DFT results

DFT-PBEsol gives monoclinic Cd2Be2Se3Te (C2, monoclinic) a static dielectric constant ε_0 of 10.4. MACE-MPA-0 (machine-learned potential) gives tetragonal ZnRuTi4 (P4/mmm, tetragonal) a formation energy per atom of -0.33 eV/atom.